Crystal & Space group & Theory & Highest magnetic moment on any atom [Bohr magnetons] & Volume magnetization μ_0M [T] & Energy of the lowest non-ferromagnetic order relative to the ferromagnetic state [meV per magnetic atom] \\
\hline
BiAlIrO6 & P-31c & DFT-r2SCAN & 1.01 & 0.00 & -84.5 \\